Within r2SCAN, cubic boron arsenide is found to have a formation enthalpy of -0.10 eV/atom. Within the Boltzmann equation for a metal (r2SCAN, scaled by Ziman's formula, with PBEsol's spin-orbit correction), hafnium titanium boride (HfTi₂B₆) in R3̄m (spin-orbit: if heavy) is found to have an electron-phonon resistivity at 77 K in the Ziman approximation of 0.28 uOhm cm. The (1 1 0) surface of lanthanum nickel hydride (LaNiH₄) in Cmcm (ISPIN = 1) was studied in r2SCAN, where its WF equals 3.69 eV. osmium gallium germanide (Os₄GaGe₃) in R3 was studied in r2SCAN+rVV10, where its calculated band gap equals 0.00 eV. Within r2SCAN+rVV10, RhSi4O8N2Br in P21/m is found to have a magnetization M of 0.00 μB per atom. Within r2SCAN+U, Fe3 Li3 Na3 O16 P4 in I2₁3 is found to have a formation enthalpy of -2.33 eV/atom. the Ba-Cd-Pb compound BaCd₁₇Pb in R3m was studied in r2SCAN, where its shear modulus of elasticity equals 18 GPa and its tensile modulus equals 47 GPa. Within r2SCAN, GaAlS2 in R3m is found to have an electronic contribution to the dielectric constant from r2SCAN of 5.62. ordered RbBaSb₀.₅P₀.₅ in Cmm2 (element: Ba) was studied in r2SCAN+rVV10, where its vdW-corrected r2SCAN ω_min over optical modes at Γ and cell-doubling modes equals 19 cm⁻¹. Within Boltzmann equation in r2SCAN, Hg11ZnS12 in P1 (temperature: 300) is found to have an average frequency-normalised phonon linewidth at 300 K (Boltzmann transport, r2SCAN) of 11.38 %. zinc bismuth antimonide (Zn₂BiSb₃) in P2₁/c was studied in strained cells' levels (r2SCAN, without spin-orbit coupling), where its conduction-band deformation potential equals 2.4 eV. Within r2SCAN, vanadium dioxyfluoride (VO₂F) in Pmna is found to have a V/N of 14.1 Å³/atom.